At the r2SCAN level, Mg5AgGa6 [Immm] shows a formation energy per atom of -0.10 eV per atom. According to r2SCAN, Sc6Ge2BiTe3 [C2/m] has a real part of the dielectric function at 633 nm of 5.4 and an imaginary part of the dielectric function at 633 nm of 14.